decomposition of surface-bound MoO2Cl2 to surface-bound MoOCl2 and O on Mo(321) with 5.4 coadsorbed Al atoms per nm², slab cell with a surface area of 1.11 nm² by rev-vdW-DF2 -> d(Mo–O) at the transition state for the bond being cleaved 2.98 angstrom, abs(ν_imag) at the TS, rigid slab 106 cm-1, Bader charge on the adsorbate in the transition state (net) -3.70 e, ZPE(TS) − ZPE(reactant state) -0.02 eV